{"formula": "zinc-blende GeSi", "case": "chromium interstitial (Cr_i), ordered approximant, q = +1 defect with 5 unpaired e⁻, free-carrier scattering not included", "xc": "HSE06 (partly with r2SCAN force constants) + T-matrix and Boltzmann transport", "remark": "the same calculation in r2SCAN missed its lab check on dopants that give free carriers; leaves out scattering by the defect's spin or reorientation; the real, disordered material conducts heat much less well", "threshold defect concentration (10% decrease in lattice thermal conductivity κ_lat, 300 K) [cm^-3]": 6.4e+18, "threshold defect concentration (50% decrease in lattice thermal conductivity κ_lat, 300 K) [cm^-3]": 9.8e+19}
{"formula": "wurtzite ZnO", "sg": "P63mc", "case": "Cr on Zn's site, charge +2, 2 unpaired electrons, no free-carrier scattering, averaged over directions", "xc": "r2SCAN + T-matrix and Boltzmann transport", "remark": "this method missed its lab check on dopants that give free carriers; the defect's scattering is probably a little low; leaves out scattering by the defect's spin or reorientation", "threshold defect concentration (10% decrease in lattice thermal conductivity κ_lat, 300 K) [cm^-3]": 3e+19, "threshold defect concentration (50% decrease in lattice thermal conductivity κ_lat, 300 K) [cm^-3]": 4.3e+20}
{"formula": "wurtzite GaN", "sg": "P63mc", "case": "Pd on Ga's site, neutral, 3 unpaired electrons, averaged over directions", "xc": "r2SCAN + T-matrix and Boltzmann transport", "remark": "this method missed its lab check; leaves out scattering by the defect's spin or reorientation", "threshold defect concentration (10% decrease in lattice thermal conductivity κ_lat, 300 K) [cm^-3]": 6.2e+18, "threshold defect concentration (50% decrease in lattice thermal conductivity κ_lat, 300 K) [cm^-3]": 1.1e+20}
{"formula": "beta-Si3N4", "sg": "P63/m", "case": "As on N's site, 6h N site, charge -2, As relaxed off the site, no free-carrier scattering, averaged over directions", "xc": "PBEsol (partly with r2SCAN force constants) + T-matrix and Boltzmann transport", "remark": "the same calculation in r2SCAN missed its lab check on dopants that give free carriers; the defect's scattering is probably a little low; may not be converged in the phonon mesh; this method makes the pure crystal's conductivity far too high; a defect's relative effect may be much too large", "threshold defect concentration (10% decrease in lattice thermal conductivity κ_lat, 300 K) [cm^-3]": 2.5e+18, "threshold defect concentration (50% decrease in lattice thermal conductivity κ_lat, 300 K) [cm^-3]": 3.4e+19}
{"formula": "cubic gallium arsenide", "case": "gold interstitial (Au_i), charge state +1, free-carrier scattering neglected", "xc": "r2SCAN + T-matrix and Boltzmann transport", "remark": "this method missed its lab check on dopants that give free carriers; the defect's scattering is probably a little low", "threshold defect concentration (10% decrease in lattice thermal conductivity κ_lat, 300 K) [cm^-3]": 2.7e+18, "threshold defect concentration (50% decrease in lattice thermal conductivity κ_lat, 300 K) [cm^-3]": 5.6e+19}
{"formula": "diamond-cubic Ge", "sg": "Fd-3m", "case": "Sr on Ge's site, charge -2, Sr relaxed off the site, like an interstitial beside a vacancy, no free-carrier scattering", "xc": "HSE06 (partly with r2SCAN force constants) + T-matrix and Boltzmann transport", "remark": "the same calculation in r2SCAN missed its lab check on dopants that give free carriers; from a small supercell, whose images affect the defect strongly; rough, as an atom is too loosely held to be harmonic", "threshold defect concentration (10% decrease in lattice thermal conductivity κ_lat, 300 K) [cm^-3]": 1.9e+18, "threshold defect concentration (50% decrease in lattice thermal conductivity κ_lat, 300 K) [cm^-3]": 3.1e+19}
{"formula": "2H-aluminum nitride", "case": "titanium interstitial (Ti_i), q = +2, S = 2/2, without phonon–carrier scattering, orientational average", "xc": "PBEsol (partly with r2SCAN force constants) + T-matrix and Boltzmann transport", "remark": "the same calculation in r2SCAN missed its lab check on dopants that give free carriers; the defect's scattering is probably a little low; leaves out scattering by the defect's spin or reorientation", "threshold defect concentration (10% decrease in lattice thermal conductivity κ_lat, 300 K) [cm^-3]": 4.9e+18, "threshold defect concentration (50% decrease in lattice thermal conductivity κ_lat, 300 K) [cm^-3]": 6.6e+19}
{"formula": "3C-silicon carbide", "case": "silicon-site cobalt (Co_Si), uncharged, spin magnetic moment 1 μB", "xc": "r2SCAN + T-matrix and Boltzmann transport", "remark": "this method missed its lab check; leaves out scattering by the defect's spin or reorientation; rough, as its spin state depends on the k-points; rough, as a distortion around the defect is nearly unstable", "threshold defect concentration (10% decrease in lattice thermal conductivity κ_lat, 300 K) [cm^-3]": 2.3e+17, "threshold defect concentration (50% decrease in lattice thermal conductivity κ_lat, 300 K) [cm^-3]": 1e+19}
{"formula": "α-gallium oxide", "sg": "R-3c, #167", "case": "fluorine interstitial (F_i), -1 charge state, excluding phonon scattering by free carriers, isotropic average", "xc": "PBEsol (partly with r2SCAN force constants) + T-matrix and Boltzmann transport", "remark": "the same calculation in r2SCAN missed its lab check on dopants that give free carriers; the defect's scattering is probably a little low", "threshold defect concentration (10% decrease in lattice thermal conductivity κ_lat, 300 K) [cm^-3]": 1.6e+20}
{"formula": "zinc-blende boron phosphide", "case": "boron-site yttrium (Y_B), charge state +2, off-center Y, free-carrier scattering neglected", "xc": "r2SCAN + T-matrix and Boltzmann transport", "remark": "this method missed its lab check on dopants that give free carriers; rough, as its electronic state depends on the k-points; rough, as an atom is too loosely held to be harmonic; sensitive to a small gap between the defect's levels; its structure depends on the supercell's size", "threshold defect concentration (10% decrease in lattice thermal conductivity κ_lat, 300 K) [cm^-3]": 9.2e+17, "threshold defect concentration (50% decrease in lattice thermal conductivity κ_lat, 300 K) [cm^-3]": 1.6e+19}
{"formula": "cubic zinc selenide", "case": "selenium-site antimony (Sb_Se), charge state -1, free-carrier scattering neglected", "xc": "r2SCAN + T-matrix and Boltzmann transport", "remark": "this method missed its lab check on dopants that give free carriers; the defect's scattering is probably a little low; the change in the bonds probably reaches beyond the atoms calculated", "threshold defect concentration (10% decrease in lattice thermal conductivity κ_lat, 300 K) [cm^-3]": 6.2e+19}
{"formula": "ZB indium arsenide", "case": "magnesium interstitial (Mg_i), charge state +2, free-carrier scattering neglected", "xc": "PBEsol (partly with r2SCAN force constants) + T-matrix and Boltzmann transport", "remark": "the same calculation in r2SCAN missed its lab check on dopants that give free carriers; the defect's scattering is probably a little low; the host's gap nearly or wholly closes in this functional", "threshold defect concentration (10% decrease in lattice thermal conductivity κ_lat, 300 K) [cm^-3]": 1.8e+19, "threshold defect concentration (50% decrease in lattice thermal conductivity κ_lat, 300 K) [cm^-3]": 3.8e+20}
{"formula": "alpha-Al2O3", "sg": "R-3c", "case": "interstitial Co, charge +1, 2 unpaired electrons, no free-carrier scattering, averaged over directions", "xc": "r2SCAN + T-matrix and Boltzmann transport", "remark": "this method missed its lab check on dopants that give free carriers; the defect's scattering is probably a little low; leaves out scattering by the defect's spin or reorientation", "threshold defect concentration (10% decrease in lattice thermal conductivity κ_lat, 300 K) [cm^-3]": 2.9e+19, "threshold defect concentration (50% decrease in lattice thermal conductivity κ_lat, 300 K) [cm^-3]": 5e+20}
{"formula": "sphalerite zinc telluride", "case": "vacant Te lattice site, charge state +2, free-carrier scattering neglected", "xc": "HSE06 (partly with r2SCAN force constants) + T-matrix and Boltzmann transport", "remark": "the same calculation in r2SCAN missed its lab check on dopants that give free carriers; the defect's scattering is probably a little low; a lower structure may have been missed; this charge state may not be the stable one", "threshold defect concentration (10% decrease in lattice thermal conductivity κ_lat, 300 K) [cm^-3]": 3.4e+18, "threshold defect concentration (50% decrease in lattice thermal conductivity κ_lat, 300 K) [cm^-3]": 4.4e+19}
{"formula": "monoclinic hafnium oxide", "case": "oxygen-site selenium (Se_O), threefold-coordinated O site, neutral charge state, Se relaxed off-site, directionally averaged", "xc": "PBEsol (partly with r2SCAN force constants) + T-matrix and Boltzmann transport", "remark": "the same calculation in r2SCAN missed its lab check; the host's anharmonic force constants fit less well than usual", "threshold defect concentration (10% decrease in lattice thermal conductivity κ_lat, 300 K) [cm^-3]": 4e+19, "threshold defect concentration (50% decrease in lattice thermal conductivity κ_lat, 300 K) [cm^-3]": 6.4e+20}
{"formula": "indium gallium zinc oxide", "sg": "R3m, #160", "case": "indium-site vanadium, ordered supercell, q = +1, 1 unpaired e⁻, free carriers excluded as phonon scatterers, averaged over all directions", "xc": "r2SCAN + T-matrix and Boltzmann transport", "remark": "this method missed its lab check on dopants that give free carriers; the defect's scattering is probably a little low; leaves out scattering by the defect's spin or reorientation; the change in the bonds probably reaches beyond the atoms calculated; the real, disordered material conducts heat much less well", "threshold defect concentration (10% decrease in lattice thermal conductivity κ_lat, 300 K) [cm^-3]": 5.2e+19}
{"formula": "periclase (magnesium oxide)", "case": "phosphorus interstitial (P_i), charge state -1, free-carrier scattering neglected", "xc": "PBEsol (partly with r2SCAN force constants) + T-matrix and Boltzmann transport", "remark": "the same calculation in r2SCAN missed its lab check on dopants that give free carriers; the defect's scattering is probably a little low", "threshold defect concentration (10% decrease in lattice thermal conductivity κ_lat, 300 K) [cm^-3]": 1.1e+19, "threshold defect concentration (50% decrease in lattice thermal conductivity κ_lat, 300 K) [cm^-3]": 1.5e+20}
{"formula": "bixbyite In2O3", "sg": "Ia-3", "case": "Y on In's site, C2-symmetric In site, charge +2, no free-carrier scattering", "xc": "PBEsol (partly with r2SCAN force constants) + T-matrix and Boltzmann transport", "remark": "the same calculation in r2SCAN missed its lab check on dopants that give free carriers; the defect's scattering is probably a little low", "threshold defect concentration (10% decrease in lattice thermal conductivity κ_lat, 300 K) [cm^-3]": 5.4e+19, "threshold defect concentration (50% decrease in lattice thermal conductivity κ_lat, 300 K) [cm^-3]": 9e+20}
{"formula": "zinc-blende GaSb", "sg": "F-43m", "case": "interstitial H, charge -1, no free-carrier scattering", "xc": "PBEsol (partly with r2SCAN force constants) + T-matrix and Boltzmann transport", "remark": "the same calculation in r2SCAN missed its lab check on dopants that give free carriers; the defect's scattering is probably a little low; from a small supercell, whose images affect the defect strongly; the host's gap nearly or wholly closes in this functional", "threshold defect concentration (10% decrease in lattice thermal conductivity κ_lat, 300 K) [cm^-3]": 5.9e+18, "threshold defect concentration (50% decrease in lattice thermal conductivity κ_lat, 300 K) [cm^-3]": 9.9e+19}